Calculations on Ca₂MgSe₃ [No. 71] with LAK (remark: doubtful: it includes the strain energy of another functional's geometry) yield a formation energy of -1.88 eV per atom.

Calculations on Fe₅Co₂Pd [No. 160] with r2SCAN yield a formation energy of -0.04 eV per atom.

With LDA, we obtain for Hf₃Fe₂Ni [No. 139] (I4/mmm-type order, 67% pairs of dissimilar atoms) (remark: doubtful: it includes the strain energy of another functional's geometry) a formation energy of -0.42 eV per atom.

Calculations on Mo₂Ga₃Si [No. 43] with PBEsol yield a formation energy of -0.09 eV per atom.

Calculations on Pb₄N₂Se [No. 63] with LDA (remark: doubtful: it includes the strain energy of another functional's geometry) yield a formation energy of 0.10 eV per atom.

With LDA, we obtain for BaNa₆As [No. 166] (remark: doubtful: it includes the strain energy of another functional's geometry) a formation energy of -0.09 eV per atom.

With HSE06, we obtain for Au₆BBi₂ [No. 225] a formation energy of 0.22 eV per atom.

With MACE-MPA-0+D3(BJ) (machine-learned potential), we obtain for BiSbOTe₂ [No. 36] a formation energy of -0.47 eV per atom.

With r2SCAN, we obtain for Co₄Ga [No. 87] (FM) (remark: doubtful) a formation energy of -0.07 eV per atom.

Calculations on Mg₃Pd₄Hg₂ [No. 164] with PET-MAD-S 1.6 (machine-learned potential) yield a formation energy of -0.50 eV per atom.

With mBEEF, we obtain for Ba₂SrScTi₂O₉ [No. 164] a formation energy of -3.31 eV per atom.

Calculations on WCr₄ [No. 87] with MACE-MPA-0 (machine-learned potential) yield a formation energy of 0.07 eV per atom.

Calculations on Ge₂CdS₂Te [No. 164] with r2SCAN yield a formation energy of -0.24 eV per atom.

Calculations on Cd₂Hg₈Se₃STe₆ [No. 6] with PBEsol yield a formation energy of -0.19 eV per atom.

With PBEsol, we obtain for SrCu₂SiS₄ [No. 121] a formation energy of -0.92 eV per atom.

Calculations on Zr₃TaC₂ [No. 164] with PBEsol yield a formation energy of -0.62 eV per atom.

Calculations on Ag₂HgSiS₂Se₂ [No. 42] with SevenNet-0+D3(BJ) (machine-learned potential) yield a formation energy of -0.30 eV per atom.

With MACE-MPA-0 (machine-learned potential), we obtain for LaSO [No. 64] a formation energy of -2.75 eV per atom.

With r²SCAN+rVV10, we obtain for Mg5S3Te2 [Immm] a formation energy of -1.38 eV per atom.

With r2SCAN, we obtain for In₆GaP₄As₃ [No. 160] a formation energy of -0.38 eV per atom.

With MACE-MPA-0 (machine-learned potential), we obtain for BaSrTl₄Te₄ [No. 10] (remark: doubtful: it includes the strain energy of another functional's geometry) a formation energy of -0.88 eV per atom.

With PBEsol, we obtain for MgScIr₄ [No. 216] a formation energy of -0.45 eV per atom.

With HSE06, we obtain for Hf₂ZrO [No. 9] a formation energy of -1.42 eV per atom.

With PBEsol, we obtain for Zr₃PbO [No. 63] a formation energy of -1.24 eV per atom.